With DFT (PBEsol), we obtain for GeSi3 (Pmmn) (-1.5% biaxial strain in the (001) plane) a volume of 20 Å³ per atom.
With BEEF-vdW, we obtain for TlInZnSiTe4 (No. 23) (+1.5% [100] uniaxial strain) a volume of 33 Å³ per atom.
With DFT (r2SCAN), we obtain for Sn2Cd2SSe3 (No. 160) a volume of 24 Å³ per atom.
Calculations on BiSeCl (bismuth selenide chloride) (No. 156) with PET-OMat-S+D3(BJ) (machine-learned potential) yield a volume of 30 Å³ per atom.
Calculations on LiScCu4 (No. 216) with PET-OMAD-S (machine-learned potential) yield a volume of 14 Å³ per atom.
Calculations on Ga4Sn2TeS (No. 82) with DFT (PBEsol) yield a volume of 27 Å³ per atom.
Calculations on LuHgOS (No. 67) with r²SCAN+D3(BJ) yield a volume of 18 Å³ per atom.
Calculations on Cs2AcLaSe4 (No. 10) with SCAN+rVV10 yield a volume of 37 Å³ per atom.
Calculations on In2GaAsSb2 (No. 115) with SOGGA11 yield a volume of 31 Å³ per atom.
With PET-MAD-S 1.6 (machine-learned potential), we obtain for AlLa2Y (No. 119) a volume of 29 Å³ per atom.
Calculations on BaLaSc2O6 (No. 225) with DFT (r2SCAN) yield a volume of 14 Å³ per atom.
Calculations on LaPdAs2 (No. 166) with DFT (PBEsol) yield a volume of 21 Å³ per atom.